Simulation summary

r²SCAN+U run on YCu3O2(SeO3)2Cl [Pmmn] finished: electron occupation of the 4d subshell per yttrium atom = 1.0, normalized first moment of the occupied Y 4d projected density of states about the VBM = -4.27 eV, electron occupation of the 3d subshell per copper atom = 9.2, normalized first moment of the occupied Cu 3d projected density of states about the VBM = -3.55 eV, electron occupation of the 4p subshell per selenium atom = 2.1, normalized first moment of the occupied Se 4p projected density of states about the VBM = -5.87 eV
r²SCAN run on Li6Sr3Pb5 [Immm] finished: Sr 4d contribution to N(EF) in states per eV per Sr atom = 0.32, Pb 6s contribution to N(EF) in states per eV per Pb atom = 0.020, Pb 6p contribution to N(EF) in states per eV per Pb atom = 0.63
r²SCAN run on Ba2Pt4InGa3 [P-4m2] finished: enthalpy of formation = -0.9 eV per atom
r²SCAN+U run on Tl2Ra2Cu2HgO8 [I4mm] finished: largest spin magnetic moment in an atom-centered sphere = 0.60 μB